Task: estimate the SCAN result for BaAuGe (barium gold germanide) (P-6m2).
Answer: formation energy per atom -0.83 eV atom⁻¹

Task: estimate the SCAN result for CdSnS2 (cadmium tin sulfide) (P4/mmm).
Answer: formation energy per atom -0.51 eV atom⁻¹

Task: estimate the LDA+SOC result for HfTiMo2Si4 (Pm) (remark: doubtful: it includes the strain energy of another functional's geometry).
Answer: formation energy per atom -0.56 eV atom⁻¹

Task: estimate the DFT-LDA result for HfNb2Mn3 intermetallic (P4/mmm).
Answer: formation energy per atom -0.16 eV atom⁻¹

Task: estimate the PET-OMat-S (machine-learned potential) result for Zr2Au intermetallic (I4/mcm).
Answer: formation energy per atom -0.36 eV atom⁻¹

Task: estimate the GGA-PBEsol result for SrSbO2Cl (Cmcm).
Answer: formation energy per atom -2.16 eV atom⁻¹

Task: estimate the PET-OMat-S (machine-learned potential) result for VSb4 (vanadium antimonide) (C2/c).
Answer: formation energy per atom 0.08 eV atom⁻¹

Q: What does AM05 give for HfNiAg intermetallic (I4mm)?
A: The formation energy per atom is -0.27 eV atom⁻¹.

Task: estimate the DFT-LDA result for BaPdHgGa intermetallic (R3m) (remark: doubtful: it includes the strain energy of another functional's geometry).
Answer: formation energy per atom -0.52 eV atom⁻¹

Q: What does AM05 give for PtCaGeSi2 (I4mm) (remark: doubtful: it includes the strain energy of another functional's geometry)?
A: The formation energy per atom is -0.66 eV atom⁻¹.

Task: estimate the DFT-LDA result for In3SbS3 (Cm).
Answer: formation energy per atom -0.46 eV atom⁻¹

Q: What does DFT-LDA give for SbSeBr (P63mc)?
A: The formation energy per atom is -0.55 eV atom⁻¹.